First-principles data

At the r²SCAN+rVV10 level, the band of the antisymmetric N-H stretch of weakly hydrogen-bonded NH2 bonded to Ga (6 modes per cell) on NH2/H-terminated GaN(10-10) (one NH2 on each surface Ga, one H on each surface N) (1.0 nm² cell) (remark: rough for a hydrogen-bonded group) shows an anharmonic wavenumber (Morse estimate) of 3351 cm-1. According to rev-vdW-DF2, CCC* → C2* + C* on Rh(211) (remark: this method missed its lab check) has an activation barrier from the adsorbed reactant of 1.01 eV. At the r²SCAN+rVV10 on rev-vdW-DF2 geometries level, an ordered monolayer of the carboxylic acid C7H6O2 (R-COOH → RCOO* + H*, R = phenyl, H* on a surface anion) on bare anatase TiO2(101) slab (2.58 molecules per nm², 1 per cell) (remark: this kind of calculation missed its lab check; such changes were mostly too negative) shows a change in work function on coating (the step in the vacuum level, with no band bending) of -1.47 eV. According to rev-vdW-DF2, the reaction SiCl2CH3* → CH3* + SiCl2* on Ru/Si-terminated CsCl-type RuSi(110) (remark: this method missed its lab check) has an activation barrier from the adsorbed reactant of 1.13 eV. According to transition-state theory on r²SCAN+rVV10, the reaction [CH3O3S]* + Ru(tmm)(CO)3 → [CH3O3S]Ru(tmm)(CO)2* + CO (Ru(tmm)(CO)3 = tricarbonyl(trimethylenemethane)ruthenium) at a full inhibitor layer of methanesulfonic acid (bound by MeSO3H → CH3SO3* + ½ H2; 5.4 per nm²), less one molecule per cell, on bare Cu(111) (1.48 nm² cell, gas at 10 Pa) (remark: not checked against measurements; the reference layer relaxed to a lower form; with estimated vibrations) has a log10 of the net rate per site in s⁻¹, ignoring competing reactions (150 °C) of -14.8, a log10 of the net rate per site in s⁻¹, ignoring competing reactions (250 °C) of -12.1 and a log10 of the net rate per site in s⁻¹, ignoring competing reactions (350 °C) of -10.2. According to ωB97M-V/SMD//B3LYP-D4 with 12 explicit outer waters, the aqueous [Cr(C2H8N2)(H2O)4]³⁺ ion (octahedral, quartet, ligand bound by 2 amine N; ligand, in any protonation state: ethylenediamine) has a total intrinsic atomic orbital charge on the outer waters of 0.75 e. According to r²SCAN+rVV10//rev-vdW-DF2, the reaction Mo(PhEt)2* + O* → Mo(cyclo[C(CHCH3)CHCHCHCHCH])(PhEt)* + OH* on Mo(110) precovered with 9.1 O per nm² (1.75 nm² cell, PhEt: ethylbenzene) (remark: the same calculation in rev-vdW-DF2 missed its lab check on clean surfaces' barriers; includes a transfer of charge that depends on the cell, and is probably overstated) has an activation barrier from the separately adsorbed reactants of 2.23 eV. According to r²SCAN, a Zn atom (bonded to 4 O; 3.82 Å from the defect) at an O vacancy (charge 0; the missing O was bonded to 2 In and 2 Zn; nearest metals Zn at 2.1 Å, In at 2.3 Å, Zn at 2.3 Å, In at 2.5 Å and Zn at 2.9 Å) in amorphous oxide with a metal composition of In:Ga:Zn = 5:1:6 (remark: such values missed their lab check; a learned potential made the glass; it may ionize in a larger cell) has a quadrupole coupling C_Q of ⁶⁷Zn of 20.3 MHz and a field-gradient asymmetry η of 0.73. According to HSE06 ΔSCF on r²SCAN geometries, an In atom (neighbours O at 2.03, 2.14, 2.15 and 2.63 Å; H at 1.75 Å; nearest metal In at 2.99 Å; 1.75 Å from the defect) at an O vacancy holding one H (charge +1; as H on metal; the missing O was bonded to 2 In and 2 Zn; nearest metals In at 2.1 Å, In at 2.3 Å, Zn at 2.5 Å, Zn at 3.1 Å and In at 3.7 Å) in amorphous oxide with a metal composition of In:Ga:Zn = 2:1:2 (remark: not checked against measurements; a learned potential made the glass; without the cell's charged background, about 0.2 eV higher per unit of positive charge) has a core-level In 3d binding-energy shift (relative to its element's mean in the defect-free film) of -0.04 eV. At the r²SCAN+rVV10//rev-vdW-DF2 level, *CH3C(CH3)CH3 → *CH3C(CH2)CH3 + *H on the N/Ti-terminated TiN(100) facet (remark: the same calculation in rev-vdW-DF2 missed its lab check; a much lower path may exist) shows an activation barrier from the adsorbed reactant of 1.57 eV. At the HSE06 level, the (H_i + V_Si) complex in silicon (Si) (charge -1, spin 1, about C3v symmetry, nucleus: Si with 3 Si at 2.34 to 2.37 Å, with the most spin, mean of 3 alike) (remark: the ground state is unsure) shows a net spin on the atom (in its Voronoi cell) of 0.359 electrons, a net s spin on the atom (in its PAW sphere) of 0.051 electrons, a net p spin on the atom (in its PAW sphere) of 0.117 electrons and a net d spin on the atom (in its PAW sphere) of 0.001 electrons. According to HSE06, Be_i in carbon (C) (No. 227) (in the lowest form on its migration path) (remark: the same calculation in r2SCAN missed its lab check) has an isotropic principal value of the elastic dipole (positive if it expands the crystal) (charge +2, Fermi level at the valence band top) of 17.8 eV. At the rev-vdW-DF2//r²SCAN+rVV10 level, the reaction RuCp2 → C10H9Ru* + H* (by C-H scission; RuCp2 = bis(cyclopentadienyl)ruthenium) at a full inhibitor layer of butylphosphonic acid (bound by BuPO3H2 → PC4H10O3* + ½ H2; 5.7 per nm²), less one molecule per cell, on bare Ru(0001) (1.57 nm² cell) (remark: not checked against measurements; an unconfirmed saddle; the reference layer relaxed to a lower form; the top may be a constrained point on the way into the layer) shows a transition-state energy (relative to the separated reactants) of 1.66 eV, an activation barrier (from the adsorbed state) of 2.10 eV and a shift of the transition-state energy by the inhibitor (inhibited less uninhibited surface, each at its best site) of 3.38 eV. According to ωB97X-D3(BJ), gaseous BaO (name: barium monoxide) has a zero-point energy of 0.044 eV and a harmonic wavenumber of 715 cm-1. At the HSE06 level, an O vacancy with added Cl near the interface of amorphous SiO2 on amorphous InGaZnO4 (1.2 Å into the amorphous InGaZnO4 from interface 2) (remark: one site in one model) shows a net spin moment (charge state +1) of 0.00 μB, a length of the Cl atom's shortest bond, to In (charge state +1) of 2.574 Å and an intrinsic atomic orbital (IAO) charge of the Cl atom (charge state +1) of -0.21 e. At the scalar-relativistic r²SCAN level, a neutral Na atom interacting with a neutral Cd atom in vacuum (lowest electronic state found, spin-unrestricted) shows a net number of unpaired spins (0.2 Å apart) of 1, a net number of unpaired spins (0.25 Å apart) of 1, a net number of unpaired spins (0.3 Å apart) of 1, a net number of unpaired spins (0.35 Å apart) of 1, a net number of unpaired spins (0.4 Å apart) of 3 and a net number of unpaired spins (0.45 Å apart) of 3.